Computed values

## BaRhIrGa2 [I-4m2]
SG4 results
remark: without LO-TO splitting
highest phonon wavenumber at q = 0 (without LO–TO splitting): 246 cm^-1

## C2Ge2Sn [Imm2, No. 44]
GGA-PBEsol results
remark: without LO-TO splitting
highest phonon wavenumber at q = 0 (without LO–TO splitting): 746 cm^-1

## Cu3Au-type Pt3V, -1.5% uniaxial strain along [001]
GAM results
remark: without LO-TO splitting
highest phonon wavenumber at q = 0 (without LO–TO splitting): 213 cm^-1

## Cd2Mg3S6Zn [P3m1, No. 156]
r²SCAN results
remark: without LO-TO splitting
highest phonon wavenumber at q = 0 (without LO–TO splitting): 397 cm^-1

## AuTa2 [Fmmm, No. 69]
GGA-PBEsol results
remark: without LO-TO splitting
highest phonon wavenumber at q = 0 (without LO–TO splitting): 182 cm^-1

## CuAg [P6/mmm]
SOGGA results
remark: without LO-TO splitting
highest phonon wavenumber at q = 0 (without LO–TO splitting): 263 cm^-1

## In2N6Sc3Y [P2/m, No. 10]
r²SCAN results
remark: without LO-TO splitting
highest phonon wavenumber at q = 0 (without LO–TO splitting): 645 cm^-1

## orthorhombic Cu2GeSe3 [Imm2, No. 44]
r²SCAN results
remark: without LO-TO splitting
highest phonon wavenumber at q = 0 (without LO–TO splitting): 270 cm^-1

## In3AlP3As [Amm2], +1.2% biaxial strain in the (010) plane
r2SCAN+D3(BJ)-ATM results
remark: without LO-TO splitting
highest phonon wavenumber at q = 0 (without LO–TO splitting): 400 cm^-1

## bismuthinite (Bi2S3) [Pnma, No. 62], +1.5% biaxial strain in the (100) plane, other dimensions held
r2SCAN+D3(BJ) results
remark: without LO-TO splitting
highest phonon wavenumber at q = 0 (without LO–TO splitting): 305 cm^-1

## LaPd2Sn [R-3m]
HSE results
remark: without LO-TO splitting
highest phonon wavenumber at q = 0 (without LO–TO splitting): 168 cm^-1

## Cu2GeS3 [Imm2, No. 44], -2.25% uniaxial strain along [010], other dimensions held
GGA-PBEsol results
remark: without LO-TO splitting
highest phonon wavenumber at q = 0 (without LO–TO splitting): 403 cm^-1

## F6LiRu [P312, No. 149]
CHGNet 0.3.0 (machine-learned potential) results
remark: without LO-TO splitting
highest phonon wavenumber at q = 0 (without LO–TO splitting): 600 cm^-1

## Ca2CoO3 [Immm, No. 71]
CHGNet 0.3.0 (machine-learned potential) results
remark: without LO-TO splitting
highest phonon wavenumber at q = 0 (without LO–TO splitting): 486 cm^-1

## Sc3GaAlN5 [R3m]
PET-OMat-S (machine-learned potential) results
remark: without LO-TO splitting
highest phonon wavenumber at q = 0 (without LO–TO splitting): 741 cm^-1

## BrClLuScSe2 [Pmm2, No. 25], on the lattice of LuScS2BrCl
rVV10 results
remark: without LO-TO splitting
highest phonon wavenumber at q = 0 (without LO–TO splitting): 287 cm^-1